First-principles data

r2SCAN meta-GGA gives ReGa3 [P42/mnm] an atomic volume of 18.4 Å³ per atom.

r2SCAN+D3(BJ) gives WNb3Se7Te [P3m1] (-0.75% biaxial strain in the (0001) plane) an elastic strain energy of 1.798 meV atom⁻¹ and a half-trace of the in-plane stress tensor (compression negative) of -1.510 GPa.

PET-OMAD-S (machine-learned potential) predicts that As1 Hg2 P1 Sr1 [No. 99] has an elastic stiffness c11 of 82.92 GPa, an elastic stiffness c12 of 20.63 GPa, an elastic stiffness c13 of 27.84 GPa, an elastic stiffness c33 of 56.95 GPa and an elastic stiffness c44 of 0.28 GPa.

PBE+U predicts that Ba1 O6 Sr1 Ti2 [No. 123] has a theoretical E$_g$ of 2.08 eV. In the lab, Ba0.5Sr0.5TiO3 (alloy, Pm-3m) shows an optical gap of 3.05 eV (film, spin-coated at 5500 rpm on Si, annealed at 850 C, Tauc plot from reflectance).

DFT (PBE) gives ordered LiCl$_{0.5}$Br$_{0.5}$ [No. 156] (+1% equibiaxial strain in (0001)) a theoretical E$_g$ of 5.24 eV.

r2SCAN+D3(BJ) gives In2TeSe [R3m] (remark: doubtful: it includes the strain energy of another functional's geometry) an E$_{form}$ of -0.53 eV atom⁻¹.

DFT-LDA gives Ge2SbGaTe5 [P3m1] (-3% biaxial strain in the (0001) plane) (remark: doubtful) a near-Fermi-level density of states (DOS, window half-width ≈ 0.2 eV) of 0.352 states/eV per atom and an elastic strain energy of 12.83 meV atom⁻¹.

PET-OMat-S (machine-learned potential) gives Cr1 Mo1 N5 Ti3 [No. 107] (remark: not the ground state) a lowest zone-center optical phonon frequency (negative if imaginary) of 68.35 cm^-1.